Calculated properties

We ran PBEsol on Cd4Ti8N7 (space group No. 164) (face: (0 1 5)) and found that its contribution of {015} to the surface area of the equilibrium crystal shape (ECS) is 46 %.

We ran r²SCAN on MnCo4Al5 (space group No. 166) and found that its bulk modulus B_0 is 155 GPa.

When the (0001) surface plane of NaB3N (space group No. 164) is calculated with r²SCAN, the ionization potential is 1.14 eV.

When Ru2GaGe (space group No. 123) is calculated with r²SCAN, the ΔH_f is -0.29 eV atom⁻¹.

We ran r²SCAN on HfC3 (space group P-3) and found that its ρ is 8.78 g/cm³, its E_hull (compound itself excluded from the hull) is 204 meV atom⁻¹, its E_coh per atom is 7.66 eV atom⁻¹ and its N(E_F) is 0.18 per eV per atom.

We ran r²SCAN on TiMnSi4 (space group No. 22) and found that its volume per atom is 12.8 Å³/atom.

When Ti3TaIr2O (space group No. 227) is calculated with r²SCAN, the bulk modulus B_0 is 235 GPa.

We ran r²SCAN on RaBaWO5 (space group No. 62) and found that its shear modulus is 45 GPa and its Young's modulus (Y) is 115 GPa.

We ran r²SCAN on KPa3P4 (space group No. 166) and found that its ρ is 7.19 g/cm³, its E_hull (compound itself excluded from the hull) is 30 meV atom⁻¹, its E_coh per atom is 5.43 eV atom⁻¹ and its N(E_F) is 0.68 per eV per atom.

When Ti3TaAl8 (space group No. 44) is calculated with r²SCAN, the magnetic moment per atom is 0.00 Bohr magnetons per atom.

When NiSb23O33(OH)3·H2O (space group No. 1) is calculated with r²SCAN, the volume per atom is 16.1 Å³/atom.

We ran r²SCAN on Lu6Zr26C31 (space group No. 221) and found that its volume per atom is 13.5 Å³/atom.

We ran r²SCAN on the (102) surface plane of SrMgO2 (space group No. 62) and found that its ionization potential is 3.62 eV.

We ran r²SCAN on PbLu5Y6O18 (space group No. 6) and found that its magnetic moment per atom is 0.00 Bohr magnetons per atom.

When CsKBiS2 (space group No. 7) is calculated with HSE06, the calculated minimum direct band gap is 2.49 eV.

When MgV2O4(OH)2 (space group No. 62) is calculated with r²SCAN, the bulk modulus B_0 is 99 GPa.